Simulation summary

formula	space group	system	method	remark	result
SnGeS$_2$Se$_2$	Pm, No. 6	+2.4% [001] uniaxial strain, lateral dimensions fixed	PET-OMAD-S+D3(BJ) (machine-learned potential)	-	E(ε) − E(0) 4.740 meV per atom; σ (uniaxial, tension positive) 2.918 GPa
CaGe2	P63mc	+1% biaxial strain in the (0001) plane	PET-MAD-S 1.6 (machine-learned potential)	-	E(ε) − E(0) 1.717 meV per atom; average in-plane stress (σ$_{xx}$ + σ$_{yy}$)/2 (tensile > 0) 1.167 GPa
Ru$_2$PtNi	P3m1, No. 156	(0001) in-plane biaxial strain of -1.5%, no out-of-plane cell relaxation	PET-OMAD-S (machine-learned potential)	-	E(ε) − E(0) 13.06 meV per atom; average in-plane stress (σ$_{xx}$ + σ$_{yy}$)/2 (tensile > 0) -11.01 GPa
B-α CsSnI$_3$	-	[001] axis strained uniaxially by -0.8%	r²SCAN+SOC	-	E(ε) − E(0) 0.406 meV per atom; σ (uniaxial, tension positive) -0.337 GPa
Sc2Ge2Te5	P-3m1	+2% biaxial strain in the (0001) plane, other dimensions held	rev-vdW-DF2	-	E(ε) − E(0) 6.652 meV per atom; average in-plane stress (σ$_{xx}$ + σ$_{yy}$)/2 (tensile > 0) 1.817 GPa
InGa2Al2As5	I-4m2	+3% biaxial strain in the (001) plane, other dimensions held	GFN1-xTB (tight binding)	-	E(ε) − E(0) 16.45 meV per atom; average in-plane stress (σ$_{xx}$ + σ$_{yy}$)/2 (tensile > 0) 3.489 GPa
ZnSnO$_3$	C2/m, No. 12	[001] axis strained uniaxially by +1.5%	PET-OMat-S (machine-learned potential)	-	E(ε) − E(0) 1.064 meV per atom; σ (uniaxial, tension positive) 1.813 GPa
Nb$_2$CN	P4/nmm, No. 129	[001] axis strained uniaxially by -2.4%	PET-OMAD-S (machine-learned potential)	-	E(ε) − E(0) 9.762 meV per atom; σ (uniaxial, tension positive) -12.67 GPa
GeSiN2O	P21	+2% biaxial strain in the (100) plane	MACE-MPA-0 (machine-learned potential)	-	E(ε) − E(0) 6.542 meV per atom; average in-plane stress (σ$_{xx}$ + σ$_{yy}$)/2 (tensile > 0) 3.913 GPa
PbTiN2	P4/nmm	-3.6% biaxial strain in the (100) plane, other dimensions held	r²SCAN	-	E(ε) − E(0) 39.11 meV per atom; average in-plane stress (σ$_{xx}$ + σ$_{yy}$)/2 (tensile > 0) -12.71 GPa
K$_2$SiF$_6$	Fm$\bar{3}$m, No. 225	(111)-plane biaxial strain: -0.5%	PET-MAD-S 1.6+D3(BJ) (machine-learned potential)	-	E(ε) − E(0) 0.157 meV per atom; average in-plane stress (σ$_{xx}$ + σ$_{yy}$)/2 (tensile > 0) -0.311 GPa
CoZnAsBr	R3m, No. 160	(0001) in-plane biaxial strain of +2.4%, no out-of-plane cell relaxation	PET-MAD-S 1.6 (machine-learned potential)	-	E(ε) − E(0) 7.574 meV per atom; average in-plane stress (σ$_{xx}$ + σ$_{yy}$)/2 (tensile > 0) 2.421 GPa
WTe2	-	sheet, +1.6% uniaxial strain in its plane, at right angles to a shortest lattice vector	r²SCAN+rVV10	-	E(ε) − E(0) 2.593 meV per atom; σ$_{2D}$ (uniaxial, tensile positive) 1.438 N/m
Co$_2$GeSi	P2$_1$, No. 4	[001] axis strained uniaxially by +1.2%	r²SCAN	-	E(ε) − E(0) 1.152 meV per atom; σ (uniaxial, tension positive) 2.722 GPa
rock salt InN	Fm$\bar{3}$m, No. 225	(001)-plane biaxial strain: +0.75%	GGA-PBE	-	E(ε) − E(0) 1.065 meV per atom; average in-plane stress (σ$_{xx}$ + σ$_{yy}$)/2 (tensile > 0) 1.859 GPa
IrMoO$_5$	Amm2, No. 38	(001)-plane biaxial strain: +1.6%	GGA-PBEsol	doubtful	E(ε) − E(0) 10.78 meV per atom
In$_4$Te$_2$SeS	P3m1, No. 156	(0001)-plane biaxial strain: -0.75%	vdW-DF-C09	-	E(ε) − E(0) 0.781 meV per atom; average in-plane stress (σ$_{xx}$ + σ$_{yy}$)/2 (tensile > 0) -0.545 GPa
rock-salt TiN	Fm-3m	+1% uniaxial strain along [110]	MEAM (force field)	-	E(ε) − E(0) 1.427 meV per atom; σ (uniaxial, tension positive) 4.761 GPa
PdSeS	Pca21	+2% biaxial strain in the (001) plane, other dimensions held	rev-vdW-DF2	-	E(ε) − E(0) 9.905 meV per atom; average in-plane stress (σ$_{xx}$ + σ$_{yy}$)/2 (tensile > 0) 3.876 GPa
Y$_3$AlO$_6$	Cm, No. 8	+1.5% shear, axes [100] and [010]	GGA-PBE	-	E(ε) − E(0) 0.901 meV per atom; tangential stress 1.422 GPa
rock-salt ZnO	Fm-3m	+1.5% biaxial strain in the (001) plane	PBE+D3(BJ)	-	E(ε) − E(0) 2.940 meV per atom; average in-plane stress (σ$_{xx}$ + σ$_{yy}$)/2 (tensile > 0) 3.091 GPa
Zn2PBr	-	sheet, -0.75% uniaxial strain along a shortest lattice vector	PBEsol+D3	-	E(ε) − E(0) 0.351 meV per atom; σ$_{2D}$ (uniaxial, tensile positive) -0.444 N/m
Al$_2$NP	R3m, No. 160	[11$\bar{2}$0] axis strained uniaxially by +1%	PBE+D3	-	E(ε) − E(0) 0.666 meV per atom; σ (uniaxial, tension positive) 1.500 GPa
NaW7	P-4m2	-1.5% biaxial strain in the (110) plane	PET-OMAD-S (machine-learned potential)	-	E(ε) − E(0) 7.817 meV per atom; average in-plane stress (σ$_{xx}$ + σ$_{yy}$)/2 (tensile > 0) -5.321 GPa
MoWN2	P3m1	-1% biaxial strain in the (10-10) plane	PET-OMAD-S (machine-learned potential)	-	E(ε) − E(0) 3.533 meV per atom; average in-plane stress (σ$_{xx}$ + σ$_{yy}$)/2 (tensile > 0) -5.923 GPa
Re$_3$B	Cmcm, No. 63	(001)-plane biaxial strain: -1.5%	CHGNet 0.3.0 (machine-learned potential)	-	E(ε) − E(0) 3.293 meV per atom; average in-plane stress (σ$_{xx}$ + σ$_{yy}$)/2 (tensile > 0) -2.883 GPa
InGaN$_2$	Cm, No. 8	(010) in-plane biaxial strain of +2.4%, no out-of-plane cell relaxation	GFN1-xTB (tight binding)	-	E(ε) − E(0) 10.55 meV per atom; average in-plane stress (σ$_{xx}$ + σ$_{yy}$)/2 (tensile > 0) 4.489 GPa
Ag$_2$Cu$_3$NiSn$_2$	Pm, No. 6	(100)-plane biaxial strain: +1.5%	PET-OMat-S (machine-learned potential)	-	E(ε) − E(0) 1.832 meV per atom; average in-plane stress (σ$_{xx}$ + σ$_{yy}$)/2 (tensile > 0) 1.224 GPa
KLi$_2$BN$_2$	I4/mmm, No. 139	(110) in-plane biaxial strain of +1.5%, no out-of-plane cell relaxation	LDA	-	E(ε) − E(0) 2.246 meV per atom; average in-plane stress (σ$_{xx}$ + σ$_{yy}$)/2 (tensile > 0) 2.408 GPa
fcc Ag	-	[110] axis strained uniaxially by +2.4%	GGA-PBE	-	E(ε) − E(0) 2.211 meV per atom; σ (uniaxial, tension positive) 1.706 GPa
Zn2SnGeN4	Pc	+0.75% uniaxial strain along [001]	PET-MAD-S 1.6 (machine-learned potential)	-	E(ε) − E(0) 0.448 meV per atom; σ (uniaxial, tension positive) 1.617 GPa
Sc4InN5	R-3m	-0.75% biaxial strain in the (0001) plane	PET-OMAD-S (machine-learned potential)	-	E(ε) − E(0) 1.791 meV per atom; average in-plane stress (σ$_{xx}$ + σ$_{yy}$)/2 (tensile > 0) -3.388 GPa